PbSnO<sub>3</sub> perovskite, fully relaxed, R3c, pseudocubic setting, a ≤ b ≤ c by r²SCAN+rVV10 (remark: this method missed its lab check; the cell is polar, so this may be a frozen ferroelectric's response) → ratio of the soft-mode dielectric strength to the ionic permittivity along b 0.39, soft-mode fraction of the ionic dielectric constant along c 0.39
Gd-doped rutile TiO<sub>2</sub> with 2 Gd replacing Ti and 1 O vacancy per 16 formula units, most stable ordering identified (P1), optimized at zero stress, undistorted rutile axes labeled so that a ≤ b by LDA (remark: the same calculation in r2SCAN+rVV10 missed its lab check; the rutile cell is partly reconstructed; the rutile cell can't hold a distortion that may lower it; the cell is polar, so this may be a frozen ferroelectric's response; undoped rutile TiO2 comes out much too soft) → ratio of the soft-mode dielectric strength to the ionic permittivity along b 0.11